DFT results

We ran DFT-LDA on Sc2MnFeSi2 [P-4m2] and found that its density of electronic states g(E) within roughly 0.2 eV on either side of the Fermi level is 0.989 states/eV per atom, its near-EF spin polarization is -32.79 % and its largest atomic spin magnetic moment is 1.778 μ_B.
When white tin (Sn) is calculated with SCAN, the density of electronic states g(E) within roughly 0.2 eV on either side of the Fermi level is 0.471 states/eV per atom and the average electron speed at the Fermi level is 13.05 10⁵ m/s.
When Ni₂Cu₂N [P4/mmm] (ε_[110] = +0.8%, uniaxial) is calculated with DFT (PBE) (remark: doubtful), the density of electronic states g(E) within roughly 0.2 eV on either side of the Fermi level is 0.622 states/eV per atom and the near-EF spin polarization is -38.99 %.
When Ga₅P₂Bi₃ [Imm2] (-1.5% isotropic strain within the (100) plane) is calculated with DFT (PBE) (remark: doubtful: the k-mesh, or the interpolation on it, may be too coarse), the density of electronic states g(E) within roughly 0.2 eV on either side of the Fermi level is 0.070 states/eV per atom.
We ran DFT (PBEsol) on In4GaAsSb4 [R-3m] (at 1 GPa) and found that its density of electronic states g(E) within roughly 0.2 eV on either side of the Fermi level is 0.573 states/eV per atom.
We ran DFT (PBEsol) on NaMgGa2Ge2 [P3m1] and found that its density of electronic states g(E) within roughly 0.2 eV on either side of the Fermi level is 0.272 states/eV per atom.
We ran TPSS on CaCu5-type YNi₅ and found that its density of electronic states g(E) within roughly 0.2 eV on either side of the Fermi level is 0.917 states/eV per atom, its near-EF spin polarization is -32.04 % and its largest atomic spin magnetic moment is 0.363 μ_B.
We ran WC on GeSi3C6 [R3m] (at 1 GPa) (remark: doubtful) and found that its density of electronic states g(E) within roughly 0.2 eV on either side of the Fermi level is 0.174 states/eV per atom.
We ran DFT-LDA on Pt₃NiAl₄ [R3] (+1% isotropic strain within the (0001) plane) and found that its density of electronic states g(E) within roughly 0.2 eV on either side of the Fermi level is 0.190 states/eV per atom, its E_strain is 2.790 meV atom⁻¹ and its average in-plane stress (tensile positive) is 3.215 GPa.
When B2 ZrRh is calculated with r2SCAN meta-GGA, the density of electronic states g(E) within roughly 0.2 eV on either side of the Fermi level is 0.914 states/eV per atom and the average electron speed at the Fermi level is 5.697 10⁵ m/s.
We ran DFT (PBE) on FeCoB₂ [Pmn2₁] (-1% isotropic strain within the (010) plane) and found that its density of electronic states g(E) within roughly 0.2 eV on either side of the Fermi level is 0.580 states/eV per atom, its near-EF spin polarization is -65.10 %, its largest atomic spin magnetic moment is 1.267 μ_B, its E_strain is 2.024 meV atom⁻¹ and its average in-plane stress (tensile positive) is -4.325 GPa.
We ran DFT (PBE) on SnSi3C2Ge2 [Pmm2] (-2.4% biaxial strain in the (100) plane) and found that its density of electronic states g(E) within roughly 0.2 eV on either side of the Fermi level is 0.216 states/eV per atom.
When CoPt2NiGe4 [Pm] is calculated with r2SCAN+rVV10, the density of electronic states g(E) within roughly 0.2 eV on either side of the Fermi level is 0.354 states/eV per atom.
When CoAuAg2 [Pmm2] is calculated with optB88-vdW, the density of electronic states g(E) within roughly 0.2 eV on either side of the Fermi level is 1.020 states/eV per atom, the near-EF spin polarization is -73.54 % and the largest atomic spin magnetic moment is 1.789 μ_B.
We ran WC on RbTlTe2 [P63/mmc] (on the lattice of RbBiTe2) (remark: doubtful) and found that its density of electronic states g(E) within roughly 0.2 eV on either side of the Fermi level is 0.305 states/eV per atom.
We ran DFT (PBE) on a 2D sheet of CdNiTiTe₄ (+1% equibiaxial in-plane strain) and found that its density of electronic states g(E) within roughly 0.2 eV on either side of the Fermi level is 0.837 states/eV per atom, its near-EF spin polarization is -1.50 %, its largest atomic spin magnetic moment is 0.172 μ_B, its E_strain is 0.890 meV atom⁻¹ and its mean in-plane 2D stress (positive = tensile) is 0.924 N/m.
When PbGe [F-43m] is calculated with AM05, the density of electronic states g(E) within roughly 0.2 eV on either side of the Fermi level is 0.171 states/eV per atom and the average electron speed at the Fermi level is 7.774 10⁵ m/s.
We ran r2SCAN meta-GGA on PtNi₃Al₄ [R3] and found that its density of electronic states g(E) within roughly 0.2 eV on either side of the Fermi level is 0.250 states/eV per atom.
When Fe2PtNi [Pmmm] (+2.4% uniaxial strain along [010], other dimensions held) is calculated with DFT-LDA, the density of electronic states g(E) within roughly 0.2 eV on either side of the Fermi level is 0.699 states/eV per atom, the average electron speed at the Fermi level is 3.825 10⁵ m/s, the near-EF spin polarization is -36.90 % and the largest atomic spin magnetic moment is 2.614 μ_B.
We ran DFT (PBE) on Zn3Ge2 [P4/mbm] (on the lattice of Hf3Ge2) (remark: doubtful) and found that its density of electronic states g(E) within roughly 0.2 eV on either side of the Fermi level is 0.456 states/eV per atom.
We ran rVV10 on SnPtSe₄ [P-3m1] and found that its density of electronic states g(E) within roughly 0.2 eV on either side of the Fermi level is 0.186 states/eV per atom.
When CrTiHfN3 [P3m1] (-2% biaxial strain in the (0001) plane) is calculated with DFT (PBEsol), the density of electronic states g(E) within roughly 0.2 eV on either side of the Fermi level is 0.371 states/eV per atom, the near-EF spin polarization is 3.24 % and the largest atomic spin magnetic moment is 2.514 μ_B.
When Ta₃Nb₂Ru₅ [P2/m] (sheared by +6.75% between the [001] and [010] axes) is calculated with DFT (PBE), the density of electronic states g(E) within roughly 0.2 eV on either side of the Fermi level is 0.612 states/eV per atom, the E_strain is 22.62 meV atom⁻¹ and the tangential stress is 6.724 GPa.
When CoNi₃GeSi₃ [Pm] is calculated with DFT (PBE), the density of electronic states g(E) within roughly 0.2 eV on either side of the Fermi level is 0.277 states/eV per atom.
When FeCo2Pd2 [I4/mmm] is calculated with RPBE, the density of electronic states g(E) within roughly 0.2 eV on either side of the Fermi level is 0.826 states/eV per atom, the near-EF spin polarization is -68.76 % and the largest atomic spin magnetic moment is 2.772 μ_B.
We ran rSCAN on HfTiN2 [P4/mmm] and found that its density of electronic states g(E) within roughly 0.2 eV on either side of the Fermi level is 0.398 states/eV per atom and its average electron speed at the Fermi level is 7.535 10⁵ m/s.
We ran r2SCAN meta-GGA on Si₅C₃ [Cm] (sheared by +2.25% between the [001] and [010] axes) and found that its density of electronic states g(E) within roughly 0.2 eV on either side of the Fermi level is 0.100 states/eV per atom, its E_strain is 2.665 meV atom⁻¹ and its tangential stress is 3.055 GPa.
When AgMgAuSn [F-43m] (same cell size and shape as LiMgAuSn) is calculated with revPBE, the density of electronic states g(E) within roughly 0.2 eV on either side of the Fermi level is 0.315 states/eV per atom and the average electron speed at the Fermi level is 8.800 10⁵ m/s.
We ran DFT (PBE) on TiIrO₄ [Cmmm] (sheared by +1.8% between the [010] and [100] axes) and found that its density of electronic states g(E) within roughly 0.2 eV on either side of the Fermi level is 0.393 states/eV per atom, its E_strain is 0.402 meV atom⁻¹ and its tangential stress is 0.647 GPa.
When W₃Mo₂ [Fmmm] (+2% isotropic strain within the (001) plane) is calculated with revTPSS, the density of electronic states g(E) within roughly 0.2 eV on either side of the Fermi level is 0.507 states/eV per atom.
We ran DFT (PBEsol) on InBP₂ [P-4m2] (remark: doubtful) and found that its density of electronic states g(E) within roughly 0.2 eV on either side of the Fermi level is 0.023 states/eV per atom.
We ran DFT (PBEsol) on a sheet of NbWTe4 (+3% uniaxial strain along a shortest lattice vector, other dimensions held) (remark: doubtful: the average over energy may be far from the value at the Fermi level itself, and can even change the other way) and found that its density of electronic states g(E) within roughly 0.2 eV on either side of the Fermi level is 0.676 states/eV per atom.